Simulation summary

## Ag1 F4 Sb1 (P4/mmm)
DFT (PBEsol) results
formation energy per atom: -1.76 eV per atom

## S2 Se4 V1 Zr2 (P3m1)
r2SCAN+SOC results
theoretical band gap: 0.00 eV

## Hf1 Ni2 Ru4 Zn1 (Amm2)
DFT (r2SCAN) results
maximum first-shell Hf–neighbour separation r<sub>max</sub>: 2.765 angstrom

## Au1 Ba6 In1 (I4/mmm)
r2SCAN-L results
remark: doubtful: it includes the strain energy of another functional's geometry
formation energy per atom: -0.31 eV per atom

## Br4 O1 W1 (I4), -0.75% biaxial strain in the (001) plane
B3PW91 results
theoretical band gap: 2.11 eV

## Cd1 Pb4 S3 Se2 (R3m), +1.5% biaxial strain in the (11-20) plane
hybrid DFT (HSE06) results
theoretical minimum direct band gap: 1.182 eV
E<sub>strain</sub>: 1.644 meV atom⁻¹
mean in-plane normal stress in the tension-positive convention: 0.459 GPa

## C<sub>7</sub>H<sub>4</sub>Cl<sub>2</sub>O (P2<sub>1</sub>)
r2SCAN+D3(BJ) results
formation energy per atom: -0.20 eV per atom

## Au1 In1 Pd1 (I4mm), -0.75% uniaxial strain along [001]
DFT-LDA results
theoretical band gap: 0.00 eV